| Compound | Space group | System | Theory | Remark | Result |
|---|---|---|---|---|---|
| ScNb2O2N3 | Cmcm, no. 63 | - | HSE06 | - | calculated band gap 2.0 eV |
| Be2PdS3 | P42/mmc, no. 131 | temperature: 300 | Boltzmann equation in PET-MAD, on a structure that the potential relaxed and DFT didn't | - | share of the lattice thermal conductivity that is tunnelling between modes at 300 K by the Boltzmann equation in a learned potential 0.0 %; share of the heat-carrying phonons' scattering that is by four-phonon collisions at 300 K by the Boltzmann equation in a learned potential 4 %; free path beyond which half of the heat is carried at 300 K by the Boltzmann equation in a learned potential 117.0 nm |
| Li3PS4 | Cm, no. 8 | - | r²SCAN | - | hydrostatic piezoelectric coefficient 10.0 pC/N; largest piezoelectric shear coefficient 30.7 pC/N; largest coupling of a shear thickness vibration 8.9 % |
| NaVO2(OH)2 | Pc, no. 7 | - | r²SCAN | - | formation energy -1.9 eV per atom |
| RbAlTiO4 | P21, no. 4 | - | G0W0@r2SCAN | - | least direct gap by G0W0 from r2SCAN 7.02 eV; excess of the least direct gap over the band gap by G0W0 from r2SCAN 0.00 eV |
| NbTc2Ge | Fm-3m, no. 225 | pair: Ge Nb | a learned potential, in random cells that it relaxed and DFT didn't | - | ordering energy by a learned potential, in cells that it relaxed and DFT didn't 32 meV per atom |
| Ti2CrFe | Fm-3m | - | r²SCAN | the magnetic order is undecided | largest atomic moment 2.15 μB; magnetisation 0.39 T; size of the spin polarisation at Fermi level 73 %; lead of parallel spins over the best other order 41 meV per magnetic atom |
| Li2CaBi2 | I4/mmm, no. 139 | - | r²SCAN | - | volume 26 Å³ per atom |
| Pb2AlTaO6 | Fm-3m | - | r²SCAN | - | calculated least direct gap 3.21 eV |
| Th2SnPo | R-3m, no. 166 | temperature: 300 | PET-MAD, anharmonic (SCPH), on a structure that the potential relaxed and DFT didn't | - | lowest static frequency in the superlattice at 300 K by SCPH in a learned potential 20 cm⁻¹; static frequency of the softest mode that doubles the cell at 300 K by SCPH in a learned potential 26 cm⁻¹; anharmonicity σ, with zero-point motion, at 300 K by SCPH in a learned potential 0.26; vibrational free energy at 300 K by SCPH in a learned potential -70.0 meV per atom; temperature from which it is stable by SCPH in a learned potential 0.0 K |
| Nb2Cd | Fmmm, no. 69 | - | PBEsol | - | logarithmic mean energy of the phonons that couple 16.4 meV; London penetration depth without defects 44 nm; coherence length without defects 119 nm; spread of the superconducting gap over the Fermi surface 64 %; product of λ and the phonons' mean square energy 217 meV²; depairing current density without defects 44 MA/cm² |
| ZnGa2GeO6 | R3, no. 146 | - | a calculation of effective masses (r2SCAN on HSE06's structure, without spin-orbit coupling) | - | mean hole mass 3.15 mₑ; density-of-states mass of the electrons 0.25 mₑ; electron mass in the lightest direction 0.26 mₑ; electron mass in the heaviest direction 0.26 mₑ; electrons' distance to the next band at their edge 3.95 eV; density-of-states mass of the holes 5.51 mₑ |
| Cd2TeI2 | I-4m2 | - | r2SCAN+rVV10 | - | hole mass in the heaviest direction 1.35 mₑ; holes' distance to the next band at their edge 0.00 eV; electrons' least distance to the next band, among the states near their edge 1.66 eV; holes' least distance to the next band, among the states near their edge 0.00 eV; mean electron mass within the layers 0.20 mₑ |
| Ba3Ag2 | I4/mmm | - | linear response in PBEsol | - | electron-phonon coupling λ 0.52 |
| TlTe2 | I4/mmm | - | r2SCAN+rVV10 | - | least plasma energy over polarisations 0.44 eV; share of sunlight that a flat surface absorbs 32 %; plasmonic quality −ε1/ε2 at 633 nm 2.69; reflectance at 633 nm 72 %; transmittance of daylight through a film 10 nm thick 79 %; contrast of the reflectance between polarisations at 633 nm 60 points |
| ReGa2Al | P42/mnm, no. 136 | - | r²SCAN | - | root-mean-square Fermi velocity 2.09 10⁵ m/s |